Calculated properties

Crystal, Space group, Theory, Calculated band gap [eV]
KMoO2(AsO4), "Pnma, No. 62", HSE06, 4.28
KPaPd2Sb2, "P-3m1, No. 164", HSE06, 0.47
MgRuAl11, "C2/m, No. 12", r2SCAN, 0.00
Fe6ZnP4, "Amm2, No. 38", r2SCAN, 0.00